Simulation summary

[GGA-PBE] Ba2RuNbO6 (P4/mmm, no. 123), +1% biaxial strain in the (001) plane: strain normal to the (001) plane = -0.521 %
[rev-vdW-DF2] SnGeO2 (P4/nmm, no. 129), -0.75% biaxial strain in the (001) plane: strain normal to the (001) plane = 0.457 %
[GGA-PBE] PtPdAu6 (P4/mmm, no. 123), -1.2% biaxial strain in the (001) plane: strain normal to the (001) plane = 2.057 %
[GGA-PBE] ZnLa4HgSe8 (I-4, no. 82), -1% biaxial strain in the (001) plane: strain normal to the (001) plane = 1.044 %
[GGA-PBE] TiNb3Co4 (P4/mmm), +2% biaxial strain in the (001) plane (remark: doubtful): strain normal to the (001) plane = -2.670 %
[GGA-PBEsol] Mg2SnSiN4 (I-4, no. 82), -1% biaxial strain in the (001) plane: strain normal to the (001) plane = 1.383 %
[GGA-PBE] Pb2TiNbO6 (P4/mmm, no. 123), -2.25% biaxial strain in the (001) plane: strain normal to the (001) plane = 1.821 %
[GGA-PBEsol] Ta3WMo4N4 (P4mm, no. 99), -1.5% biaxial strain in the (001) plane: strain normal to the (001) plane = 1.359 %
[r²SCAN] La2IrIn8 (P4/mmm), +2.4% biaxial strain in the (001) plane: strain normal to the (001) plane = -1.718 %
[r²SCAN] NbMoRu6 (P4/mmm, no. 123), +2% biaxial strain in the (001) plane: strain normal to the (001) plane = -2.189 %
[GGA-PBE] Ni9Al3C (P4/mmm, no. 123), +1.2% biaxial strain in the (001) plane: strain normal to the (001) plane = -1.470 %
[GGA-PBE] MgZnO2 (P-4m2, no. 115), -1.5% biaxial strain in the (001) plane: strain normal to the (001) plane = 2.211 %
[GGA-PBE] Mg2Cu5 (I4/mmm, no. 139), -1.5% biaxial strain in the (001) plane: strain normal to the (001) plane = 2.227 %
[GGA-PBEsol] BaCaTi2O6 (P4/mmm, no. 123), +1.5% biaxial strain in the (001) plane: strain normal to the (001) plane = -0.884 %
[GGA-PBEsol] NaLiFe2P2 (P4mm), -0.5% biaxial strain in the (001) plane: strain normal to the (001) plane = 0.543 %